compound; method; remark; 0 K thermochemical threshold energy [eV]
dissociative ionization of gaseous AlH(NH₂)₂ into Al(NH₂)₂ + H⁺ + 2 e⁻ by electron impact; PBE0-D3(BJ)//ωB97X-D3(BJ); not checked against measurements; 17.15